Simulation summary

DD-r²SCAN run on monoclinic hafnium oxide [No. 14], Ta_Hf-Ba_Hf, μ_tot(q = 0) = 1 μB, μ_tot(q = -1) = 0 μB, q = -1 in a metastable atomic configuration (remark: one charge is never the lowest (negative U); the host also self-traps holes; such barriers missed their lab check, and real ones can be far lower) finished: Marcus activation energy for hole capture by the defect in charge state -1 = 0.02 eV
r²SCAN+rVV10 with HSE06 band edges run on monoclinic arsenic triselenide [No. 14], Be_As, occupying the 4e lattice site, which has 3 selenium nearest neighbours at 2.42 Å on average, with atoms exchanged with the pure elemental phases (remark: not checked against measurements) finished: formation energy for EF in the middle of the band gap = -0.53 eV, most stable charge state with the Fermi level at midgap = -1 e
HISS run on an O vacancy in amorphous InGaZnO4 (cooled at 3 K/ps), Fermi level at the conduction band minimum, against ½O2 (remark: a learned potential made the glass; not checked against measurements) finished: site-to-site standard deviation of the formation energy in charge state +2 = 0.76 eV
r²SCAN+rVV10 on rev-vdW-DF2 geometries run on bare Ni(111), ordered monolayer of the phosphonic acid C2H7O3P (R-PO(OH)2 → RPO3H* + ½ H2, R = ethyl) (remark: not checked against measurements; a small difference, which magnifies errors) finished: differential reaction energy per molecule from 3.21 to 3.85 molecules/nm² (negative = favorable) = -1.9 eV, differential reaction energy per molecule from 3.85 to 4.81 molecules/nm² (negative = favorable) = -2.2 eV